Computed values

ZnInGaO4 in R3m, Ir on Zn's site, ordered model, charge +3, no free-carrier scattering, averaged over directions | PBEsol (partly with r2SCAN force constants) + T-matrix and Boltzmann transport (remark: the same calculation in r2SCAN missed its lab check on dopants that give free carriers; the defect's scattering is probably a little low; the real, disordered material conducts heat much less well) | defect concentration for a 10% reduction in lattice thermal conductivity at room temperature 1.5e+19 per cm³ | defect concentration for a 50% reduction in lattice thermal conductivity at room temperature 3.2e+20 per cm³
bare TiN(100) surface, ordered monolayer of the thiol C11H25NS (R-SH → RS* + ½ H2, R = 11-aminoundecyl), 4.48 molecules/nm², 2 per cell | BEEF-vdW on rev-vdW-DF2 geometries (remark: this kind of calculation missed its lab check; such changes were mostly too negative) | ΔWF upon coating 1.29 eV
dissociation equilibrium [Zr(C4H4O6)(H2O)6]²⁺ ⇄ H⁺ + [Zr(C4H4O6)(OH)(H2O)4]⁺ + H2O in aqueous medium, ligand, in any protonation state: L-tartrate | r2SCAN-D4/SMD//B3LYP-D4 with 12 explicit outer waters (remark: the same calculation in ωB97M-V/SMD missed its lab check; the method's mean absolute error on like measurements is 2.6 log units) | pKa value at 25 °C 3.3
reaction Rh(hfac)(CO)* → Rh(hfac)* + CO* on Rh(100), hfac: hexafluoroacetylacetonate | harmonic transition-state theory on r2SCAN+rVV10//rev-vdW-DF2 (remark: the same calculation in rev-vdW-DF2 missed its lab check on barriers; a bond is so stretched that an adsorbate may be little more than its pieces) | log10 of the backward rate constant in site⁻¹ s⁻¹ at 300 °C and unit coverages 11.2
HCOOH adsorbed on Ir(111) already carrying 7.8 CO adsorbates per square nanometre, cell cross-section 1.03 nm^2 | RPBE//rev-vdW-DF2 (remark: the same calculation in rev-vdW-DF2 missed its lab check on clean surfaces) | adsorption energy E_ads (negative = bound) 0.68 eV | adsorption energy difference from the bare surface (positive if weaker) 0.74 eV
Al(CH3)3 adsorbed on Al-precovered Ru(10-15) with 5.9 Al atoms per nm², cell cross-section 1.35 nm^2 | optB88-vdW//rev-vdW-DF2 (remark: the same calculation in rev-vdW-DF2 missed its lab check on clean surfaces; an adsorbed state may be short-lived; it may split as it lands; the clean surface was searched harder than the layer) | adsorption energy difference from the bare surface (positive if weaker) 0.79 eV
amorphous TeO2, reaction Te-O + NH3 → Te-NH2 + H-O of one molecule with one Te-O bond, mean over 3 typical bonds | rev-vdW-DF2 on r2SCAN+rVV10 geometries (remark: barely checked against measurements; a learned potential made the glass; probably about 0.2 eV too low, to judge by coupled cluster on molecules; many such bonds gave no path; at some sites the attacked bond doesn't fully break; at some sites a higher saddle may lie on the way) | barrier height ΔE‡ relative to the infinitely separated molecule and glass 1.64 eV
non-crystalline In-Zn oxide of metal composition In:Zn = 1:2, In atom (with a share of the trapped electrons; neighbours O at 2.16, 2.18, 2.27 and 2.38 Å; nearest metal Zn at 2.67 Å; 1.72 Å from the defect) at an O vacancy with one H 2.6 Å away (charge -1; as H on metal; the missing O was bonded to 2 In and 1 Zn; the metals nearest to the vacant site are Zn at 1.7 Å, In at 1.7 Å, In at 1.9 Å, In at 3.2 Å and Zn at 3.7 Å) | LAK ΔSCF on r2SCAN geometries (remark: not checked against measurements; a learned potential made the glass; metals trap two of the electrons, and in HSE06 such forms are almost never as stable as charge +1; without the cell's charged background, about 0.2 eV higher per unit of positive charge) | In 3d core-level binding energy shift relative to the In average in the defect-free film 0.01 eV
amorphous Si3N4 with 4.3 NH2 and 4.3 NH per nm², C atom (in a molecule with no bond to the surface; bonded to 3 H and C) of intact adsorbed acetic acid, coverage 0.86 per nm² | r2SCAN ΔSCF on r2SCAN+rVV10 geometries (remark: its lab check passed, but had no case like this; one small patch, and a learned potential made the glass; the surface is metastable, as it has a lower form) | C 1s BE (vs. E_vac of the adsorbate-free surface, one-point calibration to experiment) 289.44 eV
amorphous Ga-Zn oxide (Ga:Zn = 2:1), O atom (neighbours Ga at 1.90 Å (which has 4 O), Ga at 1.94 Å (4 O), Zn at 2.00 Å (4 O); 1.95 Å from the defect) at an O vacancy (charge +2; the missing O was bonded to 2 Ga and 1 Zn; nearest metals Zn at 1.8 Å, Ga at 2.1 Å, Ga at 2.6 Å, Zn at 3.0 Å and Ga at 3.3 Å) | LAK on r2SCAN geometries (remark: such values missed their lab check; a learned potential made the glass) | ¹⁷O quadrupolar coupling constant C_Q 4.85 MHz | electric field gradient asymmetry parameter 0.82
W substituting for Co at the coincidence interface of Si-terminated CoSi2(111) with Ta-terminated WC-type TaN(0001), one solute atom per 0.86 nm², matched at 7:12 surface cells, rotated by 10.9°, TaN strained by -2.2% and -2.2% | RPBE (remark: the same calculation in r2SCAN missed its lab check; an idealized interface, with no sites tried inside the TaN; the conductor would break within itself first) | Rice-Wang change in work of separation per solute atom, solute on the TaN fracture surface (negative if embrittling) 2.51 eV
AlH3(N(CH3)3) adsorbed on Al/Ni-terminated NiAl(110) precovered with 3.0 Me-amd per nm², 1.64 nm² cell, Me-amd: N,N'-dimethylacetamidinate | rev-vdW-DF2 (remark: a rough estimate, and no saddle) | energy barrier for the molecule to penetrate the adlayer, relative to the gas phase 0.74 eV